Formula & Case & Functional & Remark & Result \\
\hline
aqueous cleavage of the Si-O bond of Si-OH at a corner of the cage Si4O6, whose other corners bear H (a cluster model of SiO2) by acid hydrolysis with H3O⁺ & with 3 extra explicit water molecules and 1 M etchant, via an associative route & LC-ωPBE-D3(BJ)/SMD//B3LYP-D4 & this method missed its lab check; probably too high, as the hydronium must stay beside the bond & ΔG of the reactant complex vs. separated reactants (25 °C) 32.9 kJ mol⁻¹; ΔG$_{TS1}$ relative to the sum of the isolated reactants (Si–O bond making, T = 25 °C) 71.1 kJ mol⁻¹; Gibbs free energy at 25 °C of adduct intermediate Int1 referenced to the infinitely separated reactants 59.7 kJ mol⁻¹; free energy of the hydrogen-transfer transition state TS2 with respect to the isolated reactants at 25 °C 63.6 kJ mol⁻¹; Gibbs free energy change from the separated reactants to the second intermediate, an adduct, at 25 °C 62.4 kJ mol⁻¹; free energy of the third activated complex (H transfer) relative to the sum of the individual reactant free energies at 25 °C 71.3 kJ mol⁻¹ \\
aqueous Si–Ge oxidation reaction between H$_2$O$_2$ and the Si(GeH$_3$)(OH)$_2$–GeH$_3$ molecular cluster model of SiGe & reactants plus 6 explicit H2O, etchant conc. 1 M, multistep oxidative route & LC-ωPBE-D3(BJ)/SMD//B3LYP-D4 & this method missed its lab check & ΔG of the reactant complex vs. separated reactants (25 °C) 15.0 kJ mol⁻¹; Gibbs free energy of the first transition state (Si-O bond formation and H transfer) relative to the separated reactants at 25 °C 74.9 kJ mol⁻¹; ΔG of the adduct intermediate with respect to the separate reactants at 25 °C 69.3 kJ mol⁻¹; Gibbs free energy of TS2 relative to separated reactants (Ge–O formation, Si–Ge cleavage, O–O cleavage and 2 H transfers, 25 °C) 101.4 kJ mol⁻¹; ΔG of the product complex vs. separated reactants (25 °C) -449.7 kJ mol⁻¹ \\
combined attack by H$_3$PO$_4$(aq) and H$_3$O⁺(aq) on the SiON model cluster Si(OSiH$_3$)$_2$(NH$_2$)-NHSiH$_3$ with rupture of the Si–N bond & microsolvated by 3 additional H2O, c(preassociated etchant) = 1 mol/L, associative path & PBE0-D3(BJ)/SMD//B3LYP-D4 & this method missed its lab check & ΔG of the reactant complex vs. separated reactants (25 °C) -16.6 kJ mol⁻¹; ΔG$_{TS1}$ relative to the sum of the isolated reactants (Si–O bond making, T = 25 °C) -1.8 kJ mol⁻¹; Gibbs free energy at 25 °C of adduct intermediate Int1 referenced to the infinitely separated reactants -19.8 kJ mol⁻¹; free energy of the hydrogen-transfer transition state TS2 with respect to the isolated reactants at 25 °C -17.1 kJ mol⁻¹; Gibbs free energy change from the separated reactants to the second intermediate, an adduct, at 25 °C -41.9 kJ mol⁻¹; G(TS3, Si-N breaking) − ΣG(isolated reactants) at 25 °C -20.0 kJ mol⁻¹ \\
Si–Si bond scission by HF$_2$⁻ in water for the silicon model cluster SiH(SiH$_3$)$_2$–SiH$_3$ & 1 extra explicit H2O, 1 M etchant, associative mechanism & r2SCAN-D4/SMD//B3LYP-D4 & this method missed its lab check; with so few waters the separated reactants lie too high, so the etchant seems too reactive & ΔG of the reactant complex vs. separated reactants (25 °C) 31.6 kJ mol⁻¹; ΔG$_{TS1}$ relative to the sum of the isolated reactants (Si–F bond making, T = 25 °C) 68.0 kJ mol⁻¹; Gibbs free energy at 25 °C of adduct intermediate Int1 referenced to the infinitely separated reactants 64.6 kJ mol⁻¹; relative Gibbs energy ΔG of INT2 (bond cleaved, incoming group bound to the central atom, 25 °C, separated reactants as zero) 103.1 kJ mol⁻¹; ΔG of the product complex vs. separated reactants (25 °C) -36.8 kJ mol⁻¹ \\
aqueous In-N scission with HCl as the etching species (In(OH)$_2$(H$_2$O)-NH$_2$ cluster for InN) & with 3 extra waters treated explicitly, 1 mol L⁻¹ preassembled etchant, metal first coordinates the incoming group & ωB97M-V/C-PCM//B3LYP-D4 & this method missed its lab check; includes the metal's uptake of water; the metal may hold too few waters & ΔG of the reactant complex vs. separated reactants (25 °C) -80.4 kJ mol⁻¹; ΔG$_{TS1}$ relative to the sum of the isolated reactants (In–Cl bond making, T = 25 °C) -67.4 kJ mol⁻¹; G$_{rel}$ of the intermediate after coordination of a new non-water ligand to the metal and before bond cleavage (25 °C, reference: separated reactants) -106.2 kJ mol⁻¹; Gibbs free energy of TS2 (In–N bond cleavage) relative to the separated reactants at 25 °C -53.8 kJ mol⁻¹; ΔG of the product complex vs. separated reactants (25 °C) -82.4 kJ mol⁻¹ \\
aqueous acid (H$_3$O⁺) hydrolysis of the Ge-H bond in Ge(SiH$_3$)$_3$-H as a cluster model of SiGe & 1 M etchant, +3 explicit H2O, direct reaction, no adduct formed & LC-ωPBE-D3(BJ)/SMD//B3LYP-D4 & this method missed its lab check & ΔG of the reactant complex vs. separated reactants (25 °C) 33.0 kJ mol⁻¹; transition-state Gibbs energy with respect to the separated reactants at 25 °C (Ge-O bond forming, Ge-H bond breaking, hydrogen transfer) 156.5 kJ mol⁻¹; ΔG of the product complex vs. separated reactants (25 °C) 48.6 kJ mol⁻¹ \\
AlCl2(H2O)–PH2 + H3O⁺(aq) (Al–P acid hydrolysis, AlP cluster model) & 3 more waters included explicitly, 1 mol dm⁻³ etchant, proceeds by hydrolysis & ωB97M-V/C-PCM//B3LYP-D4 & this method missed its lab check; includes the metal's uptake of water; the metal may hold too few waters & ΔG of the reactant complex vs. separated reactants (25 °C) 25.7 kJ mol⁻¹; ΔG‡ of the first step (H transfer) measured from the separated reactants at 25 °C 40.2 kJ mol⁻¹; ΔG(separated reactants → intermediate) at 25 °C (bond intact, no new groups on the metal other than aqua ligands) -87.1 kJ mol⁻¹; ΔG of the product complex vs. separated reactants (25 °C) -113.9 kJ mol⁻¹ \\
aqueous cleavage of the Si-O bond of Si(OH)2-O in the ring Si(OH)2O(SiH2O)4 (a cluster model of SiO2) by F⁻ with NH4⁺ & microsolvated by 3 additional H2O, c(preassociated etchant) = 1 mol/L, associative path & r2SCAN-D4/SMD//B3LYP-D4 & this method missed its lab check & ΔG of the reactant complex vs. separated reactants (25 °C) -3.2 kJ mol⁻¹; ΔG$_{TS1}$ relative to the sum of the isolated reactants (Si–F bond making, T = 25 °C) 31.7 kJ mol⁻¹; ΔG of the adduct intermediate with respect to the separate reactants at 25 °C 13.7 kJ mol⁻¹; Gibbs free energy of TS2 (Si–O bond cleavage) relative to the separated reactants at 25 °C 49.3 kJ mol⁻¹; ΔG of the product complex vs. separated reactants (25 °C) 16.9 kJ mol⁻¹ \\
aqueous-phase Zr–O bond scission via O-attack of NH$_2$OH on the ZrO$_2$ model cluster Zr(OH)$_3$-OZr(OH)$_3$ & extra explicit waters: 3, etchant: 1 M, path: new group binds to the metal first & PBE0-D3(BJ)/SMD//B3LYP-D4 & this method missed its lab check; includes the metal's uptake of water; the metal may hold too few waters; forms with a further bridge, which can be much lower, were left out & ΔG of the reactant complex vs. separated reactants (25 °C) -38.5 kJ mol⁻¹; G$_{rel}$ of the intermediate after coordination of a new non-water ligand to the metal and before bond cleavage (25 °C, reference: separated reactants) -69.8 kJ mol⁻¹; Gibbs free energy of TS2 (Zr–O bond cleavage) relative to the separated reactants at 25 °C -25.7 kJ mol⁻¹; ΔG of the product complex vs. separated reactants (25 °C) -53.1 kJ mol⁻¹ \\
the aqueous cleavage of the Si-Ge bond of SiH2(GeH3)-GeH3 (a cluster model of SiGe) by water & 2 further explicit waters, in pure water, direct path with no adduct & ωB97M-V/C-PCM//B3LYP-D4 & this method missed its lab check & ΔG of the reactant complex vs. separated reactants (25 °C) 33.8 kJ mol⁻¹; free energy at 25 °C of the bond-cleaved intermediate with a new group on the centre, relative to the isolated reactants 115.7 kJ mol⁻¹; ΔG of the product complex vs. separated reactants (25 °C) -29.7 kJ mol⁻¹ \\
the aqueous cleavage of the Sn-O bond of Sn(CH3)(OH)2-OSn(OH)2CH3 (a cluster model of a tin-oxo resist) by water & 3 further explicit waters, in pure water, hydrolysis & PBE0-D3(BJ)/SMD//B3LYP-D4 & this method missed its lab check; includes the metal's uptake of water; the metal may hold too few waters; forms with a further bridge, which can be much lower, were left out & ΔG of the reactant complex vs. separated reactants (25 °C) -9.9 kJ mol⁻¹; ΔG$_{TS}$ relative to the free reactants for Sn–O bond scission at 25 °C 12.7 kJ mol⁻¹; ΔG of the product complex vs. separated reactants (25 °C) -0.1 kJ mol⁻¹ \\
aqueous cleavage of the Ge-Si bond of GeH2-Si on an edge of a ten-atom cage cut from silicon and capped with H, as on a (100) face, with Si elsewhere (a cluster model of SiGe) by water & in neat water with 3 additional explicit waters, direct route without adduct formation & PBE0-D3(BJ)/SMD//B3LYP-D4 & this method missed its lab check & ΔG of the reactant complex vs. separated reactants (25 °C) 15.2 kJ mol⁻¹; free energy at 25 °C of the bond-cleaved intermediate with a new group on the centre, relative to the isolated reactants 156.7 kJ mol⁻¹; ΔG of the product complex vs. separated reactants (25 °C) 58.4 kJ mol⁻¹ \\
Si–Ge scission in SiGe by F⁻(aq) with NH$_4$⁺(aq) (cluster model: SiH$_2$(OH)-GeH$_3$) & microsolvated by 3 additional H2O, c(preassociated etchant) = 1 mol/L, associative path & ωB97M-V/SMD//B3LYP-D4 & this method missed its lab check & ΔG of the reactant complex vs. separated reactants (25 °C) 17.7 kJ mol⁻¹; ΔG$_{TS1}$ relative to the sum of the isolated reactants (Si–F bond making, T = 25 °C) 37.5 kJ mol⁻¹; Gibbs free energy at 25 °C of adduct intermediate Int1 referenced to the infinitely separated reactants 28.8 kJ mol⁻¹; Gibbs free energy of TS2 (Si–Ge bond cleavage) relative to the separated reactants at 25 °C 33.6 kJ mol⁻¹; relative Gibbs energy ΔG of INT2 (bond cleaved, incoming group bound to the central atom, 25 °C, separated reactants as zero) 21.2 kJ mol⁻¹; free energy of the third activated complex (H transfer) relative to the sum of the individual reactant free energies at 25 °C 23.5 kJ mol⁻¹ \\
Ge–Ge oxidation by H$_2$O$_2$(aq) in the GeH$_2$(GeH$_3$)-GeH$_3$ cluster model of Ge & microsolvated by 2 additional waters, 1 mol/L etchant, concerted oxidation & LC-ωPBE-D3(BJ)/SMD//B3LYP-D4 & this method missed its lab check & ΔG of the reactant complex vs. separated reactants (25 °C) 25.2 kJ mol⁻¹; ΔG‡ relative to separated reactants for 2 Ge-O bonds forming, Ge-Ge bond breaking and O-O bond breaking, 25 °C 189.7 kJ mol⁻¹; ΔG of the product complex vs. separated reactants (25 °C) -330.6 kJ mol⁻¹ \\
hydrolytic cleavage of the molybdenum–oxygen bond of the MoO$_3$ model compound MoO$_2$(OH)-OMoO$_2$OH by H2O in an aqueous medium & +4 explicit H2O, pure H2O, hydrolysis & r2SCAN-D4/SMD//B3LYP-D4 & this method missed its lab check; includes the metal's uptake of water; the metal may hold too few waters; forms with a further bridge, which can be much lower, were left out & ΔG of the reactant complex vs. separated reactants (25 °C) -17.1 kJ mol⁻¹; ΔG$_{TS}$ relative to the free reactants for Mo–O bond scission at 25 °C -0.3 kJ mol⁻¹; ΔG of the product complex vs. separated reactants (25 °C) -0.6 kJ mol⁻¹ \\
Nb-N bond-breaking reaction in wet etching of an oxidized niobium nitride surface (modeled as the cluster NbO(OH)2-NHNbO(OH)2) by aqueous HF & extra explicit waters: 3, etchant: 1 M, path: new group binds to the metal first & PBE0-D3(BJ)/SMD//B3LYP-D4 & this method missed its lab check; includes the metal's uptake of water; the metal may hold too few waters; forms with a further bridge, which can be much lower, were left out & ΔG of the reactant complex vs. separated reactants (25 °C) -46.9 kJ mol⁻¹; ΔG$_{TS1}$ relative to the sum of the isolated reactants (Nb–F bond making, T = 25 °C) -33.2 kJ mol⁻¹; ΔG(INT1) at 25 °C relative to separated reactants (scissile bond intact, incoming non-water ligand coordinated to the metal) -35.7 kJ mol⁻¹; ΔG(separated reactants → Int2) at 25 °C, with the bond still intact and a new ligand other than water on the metal -78.8 kJ mol⁻¹; Gibbs energy of the third activated complex (breaking of the Nb-N bond and transfer of H) minus that of the separated reactants at 25 °C -51.6 kJ mol⁻¹; ΔG of the product complex vs. separated reactants (25 °C) -131.3 kJ mol⁻¹ \\